First-principles data

* orthorhombic Ti2Rh4SiGe [Cmmm]: OFR2 (remark: doubtful: the cell and its end members may not have kept one structure) energy of mixing from TiRh2Si and TiRh2Ge in the I4/mmm structure 1.659 meV/atom